Computed values

Within r2SCAN meta-GGA, PdSnSe (Pca21) is found to have a V_zz(Sn) of 13.2 ×10²¹ V/m², an asymmetry parameter η of the Sn EFG tensor of 0.27, a V_zz(Se) of -1.00 ×10²¹ V/m² and an asymmetry parameter η of the Se EFG tensor of 0.89. tetragonal Bi1 Ge2 Sc5 (I4/mcm) was studied in r2SCAN meta-GGA, where its V_zz(Ge) equals 4.34 ×10²¹ V/m², its asymmetry parameter η of the Ge EFG tensor equals 0.47, its absolute value of the nuclear quadrupole coupling constant of germanium equals 20.6 MHz, its highest ν_NQR(Ge) equals 3.36 MHz, its V_zz(Bi) equals 3.33 ×10²¹ V/m² and its asymmetry parameter η of the Bi EFG tensor equals 0.00.